Compound  Space group  Method  Bulk modulus K [GPa]
Sr2AgO2I  R-3m  PET-MAD-S 1.6 (machine-learned potential)  50
tetragonal Hf4PtPd  P4/mmm  HSE06 hybrid DFT  146
rhombohedral Ca2Pd3Ag  R-3m  MACE-MPA-0 (machine-learned potential)  75
orthorhombic Y2AgGe  Amm2  HSE06 hybrid DFT  74
tetragonal TiCuAl4  I4/mmm  DFT (PBEsol)  83
BaCoNiP2  I-4m2  HSE06 hybrid DFT  80
trigonal SnGe4C  P3m1  DFT-LDA  78
monoclinic CaZnP  C2/m  PET-MAD-S 1.6+D3(BJ) (machine-learned potential)  61
monoclinic Hg2ZnSeTe2  Cm  PET-OMat-S (machine-learned potential)  38
TlCdSbCl6  P312  DFT (PBEsol)  17
triclinic Ta4Co7Rh  P-1  r2SCAN meta-GGA  257
Sr2PbSnO  P4/mmm  HSE06 hybrid DFT  50
rhombohedral Mg3ZrRh4  R-3m  DFT (PBEsol)  143
orthorhombic MgHgBeS3  Imm2  DFT (PBEsol)  69
orthorhombic Zr2AgIn  Pmmm  HISS  106
tetragonal BaY4Ca  P4/mmm  SevenNet-0 (machine-learned potential)  26